Simulation summary

We ran r²SCAN on CaHg2Zn2S5 in R3m and found that its average volume per atom is 24.1 Å³/atom.
We ran MN15 on Zr2Cu4Se3S3 in Cm (under biaxial strain of -1.5% in the (001) plane) and found that its calculated lowest direct band-gap energy E_dir is 2.879 eV.
When VNi2 in Cmcm is calculated with DFT-LDA (remark: doubtful: it includes the strain energy of another functional's geometry), the ΔHf is -0.24 eV atom⁻¹.
We ran GW (G₀W₀@r²SCAN) on CaKI2Br in P1 (+3% biaxial (001) strain at constant perpendicular cell length) and found that its calculated lowest direct band-gap energy E_dir is 6.314 eV.
We ran r²SCAN+SOC on Co5Mo in P-62m (remark: doubtful) and found that its magnetic moment is 1.09 μ_B/atom.
When Ga3CuP2Se2 in P-4m2 is calculated with MACE-MPA-0 (machine-learned potential), the ΔHf is -0.46 eV atom⁻¹.
We ran PET-OMat-S (machine-learned potential) on Al3CuPd2 in P-3m1 and found that its incompressibility is 138 GPa.
When L12 Pd3Cr (-1% uniaxial strain parallel to [001]) is calculated with GGA-PBEsol, the DOS near EF (about ±0.4 eV) is 1.151 states/eV per atom, the highest zone-center phonon frequency of the computed cell is 261.0 cm^-1, the largest on-site spin moment is 3.013 μB, the E_strained − E_unstrained is 0.550 meV/atom and the tension-positive uniaxial stress is -1.268 GPa.